Relaxed structures from a DFT study of HNMe2 adsorbed on GaN(10-10), with one F on each top Ga and one H on each top N

They can include metastable forms and reference structures, such as a clean host or a free molecule. Learned potentials proposed many of the starting structures, and made any amorphous part.

A slab (C2F12Ga48H19N49), relaxed in r2SCAN+rVV10 with the first 60 atoms held:
130
Lattice="10.8451 0 0 -4.9375 9.0948 0 0 0 33" pbc="T T F"
F 1.775 0.061 5
F 4.566 1.577 5.001
F 7.358 3.093 5.001
F -0.695 4.609 5
F 2.098 6.124 5
F 4.889 7.641 5
H 8.356 1.256 5.646
H 0.303 2.772 5.646
H 3.095 4.287 5.646
H 5.887 5.803 5.646
H -2.166 7.319 5.646
H 0.626 8.835 5.646
Ga 1.409 0.735 6.594
N 8.537 0.923 6.599
Ga 4.201 2.25 6.594
N 0.484 2.439 6.599
Ga 6.993 3.766 6.594
N 3.276 3.954 6.599
Ga -1.06 5.282 6.594
N 6.068 5.47 6.599
Ga 1.732 6.798 6.594
N -1.985 6.986 6.599
Ga 4.524 8.314 6.594
N 0.807 8.502 6.599
Ga 6.811 0.772 7.478
N 3.098 0.953 7.52
Ga -1.242 2.288 7.478
N 5.89 2.469 7.52
Ga 1.55 3.803 7.478
N -2.163 3.984 7.52
Ga 4.343 5.319 7.478
N 0.629 5.5 7.52
Ga -3.711 6.835 7.478
N 3.421 7.016 7.52
Ga -0.918 8.351 7.478
N -4.632 8.532 7.52
Ga 0 0 9.345
N 7.122 0.199 9.311
Ga 2.792 1.516 9.345
N -0.931 1.714 9.311
Ga 5.585 3.031 9.345
N 1.862 3.23 9.311
Ga -2.469 4.547 9.345
N 4.654 4.746 9.312
Ga 0.324 6.063 9.345
N -3.399 6.262 9.311
Ga 3.116 7.579 9.345
N -0.607 7.777 9.311
Ga 5.423 0 10.237
Ga 8.214 1.516 10.238
Ga 0.162 3.032 10.237
Ga 2.954 4.548 10.237
Ga 5.746 6.063 10.238
Ga -2.307 7.579 10.237
N 1.7 0.198 10.264
N 4.492 1.714 10.264
N 7.284 3.23 10.265
N -0.769 4.745 10.264
N 2.023 6.261 10.264
N 4.816 7.777 10.264
Ga 1.395 0.757 12.098
N 8.519 0.955 12.071
Ga 4.188 2.276 12.095
N 0.465 2.47 12.07
Ga 6.979 3.79 12.094
N 3.257 3.987 12.072
Ga -1.073 5.305 12.095
N 6.046 5.502 12.069
Ga 1.721 6.822 12.093
N -2.004 7.018 12.069
Ga 4.514 8.339 12.099
N 0.792 8.535 12.067
Ga 6.819 0.759 12.987
N 3.098 0.961 13.015
Ga -1.232 2.269 12.992
N 5.889 2.473 13.021
Ga 1.557 3.786 12.991
N 8.68 3.982 13.013
Ga 4.347 5.305 12.99
N 0.632 5.502 13.012
Ga 7.135 6.828 12.981
N 3.42 7.019 13.023
Ga -0.912 8.344 12.979
N -4.637 8.54 13.029
N 7.127 0.198 14.815
N -0.923 1.709 14.824
N 1.855 3.217 14.825
Ga 8.358 4.568 14.836
N 4.649 4.739 14.82
Ga 0.319 6.089 14.835
N 7.434 6.255 14.8
N -0.596 7.78 14.8
Ga 0.021 0.018 14.883
Ga 2.774 1.51 14.857
Ga 5.576 3.046 14.851
Ga 3.11 7.596 14.852
N 1.732 0.163 15.744
Ga 8.23 1.496 15.738
N 4.51 1.683 15.724
Ga 0.152 3.04 15.722
N 7.303 3.2 15.73
Ga 2.959 4.518 15.741
N -0.765 4.743 15.683
Ga 5.754 6.046 15.732
N 2.042 6.227 15.731
Ga -2.3 7.564 15.701
N 4.831 7.747 15.732
Ga 0.495 9.077 15.73
H -0.934 5.048 16.647
H 4.323 2.014 16.676
H 7.128 3.536 16.682
H 1.852 6.561 16.681
H 4.652 8.067 16.688
H 1.731 0.417 16.826
F 8.574 0.825 17.345
F 3.282 3.819 17.344
F 6.096 5.397 17.346
F -1.944 6.856 17.297
F 0.848 8.411 17.336
F 0.27 2.692 17.454
N 1.836 0.647 18.43
H 10.666 0.095 18.516
H 1.545 1.614 18.53
H -3.952 7.838 18.671
H 3.839 1.179 18.766
H -1.436 8.536 18.86
C -4.163 8.875 18.944
C 3.118 0.432 19.101
H -4.249 8.926 20.036
H 3.028 0.519 20.191

A slab (C2F12Ga48H19N49), relaxed in r2SCAN+rVV10 with the first 60 atoms held:
130
Lattice="10.8451 0 0 -4.9375 9.0948 0 0 0 33" pbc="T T F"
F 1.775 0.061 5
F 4.566 1.577 5.001
F 7.358 3.093 5.001
F -0.695 4.609 5
F 2.098 6.124 5
F 4.889 7.641 5
H 8.356 1.256 5.646
H 0.303 2.772 5.646
H 3.095 4.287 5.646
H 5.887 5.803 5.646
H -2.166 7.319 5.646
H 0.626 8.835 5.646
Ga 1.409 0.735 6.594
N 8.537 0.923 6.599
Ga 4.201 2.25 6.594
N 0.484 2.439 6.599
Ga 6.993 3.766 6.594
N 3.276 3.954 6.599
Ga -1.06 5.282 6.594
N 6.068 5.47 6.599
Ga 1.732 6.798 6.594
N -1.985 6.986 6.599
Ga 4.524 8.314 6.594
N 0.807 8.502 6.599
Ga 6.811 0.772 7.478
N 3.098 0.953 7.52
Ga -1.242 2.288 7.478
N 5.89 2.469 7.52
Ga 1.55 3.803 7.478
N -2.163 3.984 7.52
Ga 4.343 5.319 7.478
N 0.629 5.5 7.52
Ga -3.711 6.835 7.478
N 3.421 7.016 7.52
Ga -0.918 8.351 7.478
N -4.632 8.532 7.52
Ga 0 0 9.345
N 7.122 0.199 9.311
Ga 2.792 1.516 9.345
N -0.931 1.714 9.311
Ga 5.585 3.031 9.345
N 1.862 3.23 9.311
Ga -2.469 4.547 9.345
N 4.654 4.746 9.312
Ga 0.324 6.063 9.345
N -3.399 6.262 9.311
Ga 3.116 7.579 9.345
N -0.607 7.777 9.311
Ga 5.423 0 10.237
Ga 8.214 1.516 10.238
Ga 0.162 3.032 10.237
Ga 2.954 4.548 10.237
Ga 5.746 6.063 10.238
Ga -2.307 7.579 10.237
N 1.7 0.198 10.264
N 4.492 1.714 10.264
N 7.284 3.23 10.265
N -0.769 4.745 10.264
N 2.023 6.261 10.264
N 4.816 7.777 10.264
Ga 1.396 0.758 12.098
N 8.52 0.956 12.072
Ga 4.186 2.274 12.098
N 0.466 2.471 12.07
Ga 6.979 3.789 12.093
N 3.257 3.987 12.071
Ga -1.073 5.305 12.094
N 6.047 5.501 12.068
Ga 1.72 6.822 12.092
N -2.003 7.019 12.069
Ga 4.512 8.339 12.097
N 0.792 8.536 12.068
Ga 6.819 0.76 12.988
N 3.094 0.962 13.024
Ga -1.231 2.271 12.992
N 5.888 2.472 13.021
Ga 1.559 3.785 12.992
N 8.679 3.982 13.012
Ga 4.348 5.305 12.988
N 0.632 5.501 13.012
Ga 7.135 6.827 12.98
N 3.418 7.019 13.02
Ga -0.913 8.347 12.98
N 6.207 8.539 13.021
N 7.129 0.198 14.818
N -0.918 1.712 14.826
Ga 5.574 3.045 14.85
N 1.858 3.219 14.826
Ga 8.356 4.567 14.834
N 4.65 4.74 14.817
Ga 0.317 6.091 14.834
N 7.435 6.255 14.8
Ga 3.109 7.594 14.849
N -0.596 7.783 14.799
Ga 0.02 0.015 14.869
Ga 2.766 1.506 14.875
Ga 8.234 1.495 15.739
N 4.51 1.684 15.726
Ga 0.155 3.046 15.721
N 7.302 3.197 15.73
Ga 2.96 4.521 15.739
N -0.769 4.745 15.68
Ga 5.754 6.046 15.729
N 2.039 6.229 15.729
Ga -2.301 7.567 15.699
N 4.83 7.746 15.724
Ga 0.495 9.078 15.729
N 1.718 0.158 15.753
H -0.933 5.051 16.644
H 4.335 2.012 16.68
H 7.126 3.536 16.681
H 1.851 6.56 16.681
H 4.65 8.074 16.677
H 1.59 0.343 16.863
F 8.617 0.831 17.342
F 3.317 3.846 17.343
F 6.112 5.396 17.341
F -1.916 6.872 17.295
F 0.846 8.43 17.343
F 0.322 2.763 17.462
N 1.491 0.45 18.43
H 0.979 1.319 18.545
H 3.269 1.531 18.634
H -3.765 7.487 18.723
H 5.608 8.491 18.682
H -1.478 8.85 18.687
C 2.834 0.596 18.992
C -4.202 8.44 19.022
H 2.819 0.632 20.088
H -4.208 8.489 20.118

A slab (C2F12Ga48H19N49), relaxed in r2SCAN+rVV10 with the first 60 atoms held:
130
Lattice="10.8451 0 0 -4.9375 9.0948 0 0 0 33" pbc="T T F"
F 1.775 0.061 5
F 4.566 1.577 5.001
F 7.358 3.093 5.001
F -0.695 4.609 5
F 2.098 6.124 5
F 4.889 7.641 5
H 8.356 1.256 5.646
H 0.303 2.772 5.646
H 3.095 4.287 5.646
H 5.887 5.803 5.646
H -2.166 7.319 5.646
H 0.626 8.835 5.646
Ga 1.409 0.735 6.594
N 8.537 0.923 6.599
Ga 4.201 2.25 6.594
N 0.484 2.439 6.599
Ga 6.993 3.766 6.594
N 3.276 3.954 6.599
Ga -1.06 5.282 6.594
N 6.068 5.47 6.599
Ga 1.732 6.798 6.594
N -1.985 6.986 6.599
Ga 4.524 8.314 6.594
N 0.807 8.502 6.599
Ga 6.811 0.772 7.478
N 3.098 0.953 7.52
Ga -1.242 2.288 7.478
N 5.89 2.469 7.52
Ga 1.55 3.803 7.478
N -2.163 3.984 7.52
Ga 4.343 5.319 7.478
N 0.629 5.5 7.52
Ga -3.711 6.835 7.478
N 3.421 7.016 7.52
Ga -0.918 8.351 7.478
N -4.632 8.532 7.52
Ga 0 0 9.345
N 7.122 0.199 9.311
Ga 2.792 1.516 9.345
N -0.931 1.714 9.311
Ga 5.585 3.031 9.345
N 1.862 3.23 9.311
Ga -2.469 4.547 9.345
N 4.654 4.746 9.312
Ga 0.324 6.063 9.345
N -3.399 6.262 9.311
Ga 3.116 7.579 9.345
N -0.607 7.777 9.311
Ga 5.423 0 10.237
Ga 8.214 1.516 10.238
Ga 0.162 3.032 10.237
Ga 2.954 4.548 10.237
Ga 5.746 6.063 10.238
Ga -2.307 7.579 10.237
N 1.7 0.198 10.264
N 4.492 1.714 10.264
N 7.284 3.23 10.265
N -0.769 4.745 10.264
N 2.023 6.261 10.264
N 4.816 7.777 10.264
Ga 1.395 0.759 12.096
N 8.518 0.954 12.07
Ga 4.187 2.274 12.094
N 0.466 2.472 12.07
Ga 6.98 3.789 12.095
N 3.255 3.986 12.067
Ga -1.072 5.306 12.094
N 6.05 5.503 12.069
Ga 1.722 6.823 12.099
N -2 7.019 12.067
Ga 4.511 8.336 12.099
N 0.788 8.534 12.07
Ga 6.819 0.753 12.99
N 3.096 0.957 13.022
Ga 9.611 2.27 12.989
N 5.888 2.467 13.015
Ga 1.556 3.791 12.987
N -2.161 3.985 13.014
Ga 4.343 5.311 12.981
N 0.627 5.504 13.023
Ga -3.704 6.827 12.98
N 3.417 7.023 13.03
Ga -0.912 8.338 12.988
N -4.632 8.539 13.018
N 7.125 0.193 14.818
N 9.913 1.706 14.82
Ga 5.571 3.047 14.84
N 1.86 3.228 14.815
Ga -2.474 4.567 14.839
N 4.646 4.736 14.8
N -3.388 6.26 14.799
N -0.608 7.776 14.818
Ga 10.827 0 14.861
Ga 2.782 1.532 14.851
Ga 0.317 6.082 14.852
Ga 3.129 7.599 14.881
N 1.715 0.172 15.727
Ga 8.214 1.509 15.726
N 4.509 1.684 15.731
Ga 0.169 3.009 15.734
N 7.294 3.213 15.699
Ga 2.963 4.531 15.729
N -0.753 4.716 15.73
Ga 5.756 6.043 15.696
N 2.037 6.232 15.733
Ga -2.302 7.563 15.731
N 4.845 7.739 15.738
Ga 0.499 9.075 15.738
H 1.53 0.496 16.682
H 4.334 2.018 16.684
H 7.12 3.531 16.657
H -0.937 5.041 16.685
H 1.86 6.557 16.689
H 4.844 7.944 16.803
F 0.528 2.362 17.345
F 3.322 3.897 17.346
F 6.124 5.328 17.291
F 0.831 8.405 17.346
F 8.425 1.024 17.409
F -2.002 6.916 17.354
H 3.604 6.341 18.471
N 5.137 7.771 18.509
H 5.8 7.005 18.589
H 3.065 8.027 18.717
H 0.721 0.077 18.981
C 3.83 7.29 18.965
H 9.91 0.673 19.117
C 5.617 8.909 19.293
H 3.806 7.112 20.048
H 5.635 8.687 20.368

A slab (C2F12Ga48H19N49), relaxed in r2SCAN+rVV10 with the first 60 atoms held:
130
Lattice="10.8451 0 0 -4.9375 9.0948 0 0 0 33" pbc="T T F"
F 1.775 0.061 5
F 4.566 1.577 5.001
F 7.358 3.093 5.001
F -0.695 4.609 5
F 2.098 6.124 5
F 4.889 7.641 5
H 8.356 1.256 5.646
H 0.303 2.772 5.646
H 3.095 4.287 5.646
H 5.887 5.803 5.646
H -2.166 7.319 5.646
H 0.626 8.835 5.646
Ga 1.409 0.735 6.594
N 8.537 0.923 6.599
Ga 4.201 2.25 6.594
N 0.484 2.439 6.599
Ga 6.993 3.766 6.594
N 3.276 3.954 6.599
Ga -1.06 5.282 6.594
N 6.068 5.47 6.599
Ga 1.732 6.798 6.594
N -1.985 6.986 6.599
Ga 4.524 8.314 6.594
N 0.807 8.502 6.599
Ga 6.811 0.772 7.478
N 3.098 0.953 7.52
Ga -1.242 2.288 7.478
N 5.89 2.469 7.52
Ga 1.55 3.803 7.478
N -2.163 3.984 7.52
Ga 4.343 5.319 7.478
N 0.629 5.5 7.52
Ga -3.711 6.835 7.478
N 3.421 7.016 7.52
Ga -0.918 8.351 7.478
N -4.632 8.532 7.52
Ga 0 0 9.345
N 7.122 0.199 9.311
Ga 2.792 1.516 9.345
N -0.931 1.714 9.311
Ga 5.585 3.031 9.345
N 1.862 3.23 9.311
Ga -2.469 4.547 9.345
N 4.654 4.746 9.312
Ga 0.324 6.063 9.345
N -3.399 6.262 9.311
Ga 3.116 7.579 9.345
N -0.607 7.777 9.311
Ga 5.423 0 10.237
Ga 8.214 1.516 10.238
Ga 0.162 3.032 10.237
Ga 2.954 4.548 10.237
Ga 5.746 6.063 10.238
Ga -2.307 7.579 10.237
N 1.7 0.198 10.264
N 4.492 1.714 10.264
N 7.284 3.23 10.265
N -0.769 4.745 10.264
N 2.023 6.261 10.264
N 4.816 7.777 10.264
Ga 1.395 0.757 12.099
N 8.518 0.955 12.071
Ga 4.187 2.275 12.096
N 0.466 2.47 12.07
Ga 6.979 3.79 12.095
N 3.258 3.988 12.07
Ga -1.073 5.305 12.095
N 6.048 5.502 12.068
Ga 1.721 6.822 12.094
N -2.003 7.018 12.068
Ga 4.514 8.339 12.099
N 0.792 8.535 12.067
Ga 6.818 0.759 12.989
N 3.097 0.96 13.018
Ga -1.233 2.269 12.99
N 5.888 2.473 13.022
Ga 1.558 3.786 12.989
N 8.68 3.983 13.015
Ga 4.348 5.307 12.987
N 0.631 5.501 13.014
Ga 7.136 6.827 12.981
N 3.419 7.02 13.023
Ga -0.912 8.343 12.979
N -4.636 8.539 13.03
N 7.122 0.197 14.818
N -0.928 1.709 14.818
N 1.86 3.222 14.82
Ga 8.363 4.563 14.84
N 4.653 4.744 14.815
Ga 0.318 6.083 14.839
N 7.438 6.252 14.8
N -0.596 7.776 14.799
Ga 0.014 0.02 14.881
Ga 2.774 1.516 14.86
Ga 5.574 3.048 14.852
Ga 3.109 7.598 14.852
N 1.73 0.16 15.738
Ga 8.228 1.496 15.738
N 4.507 1.688 15.727
Ga 0.162 3.025 15.726
N 7.301 3.2 15.731
Ga 2.961 4.525 15.734
N -0.759 4.729 15.699
Ga 5.755 6.047 15.729
N 2.039 6.232 15.73
Ga -2.296 7.559 15.696
N 4.83 7.748 15.733
Ga 0.49 9.079 15.731
H 4.322 2.012 16.682
H 7.126 3.534 16.684
H -0.933 5.047 16.657
H 1.855 6.556 16.684
H 4.653 8.073 16.689
H 1.731 0.366 16.802
F 8.562 0.826 17.345
F 3.32 3.879 17.345
F 6.115 5.414 17.346
F -1.928 6.843 17.291
F 0.375 2.541 17.409
F 0.789 8.433 17.355
N 2.029 0.195 18.507
H 6.397 7.868 18.477
H -2.248 8.522 18.587
H -0.04 0.462 18.722
H 3.531 1.588 18.973
C -4.215 8.816 18.968
H 1.879 2.196 19.106
C 2.517 1.334 19.286
H -4.237 8.64 20.051
H 2.535 1.116 20.361
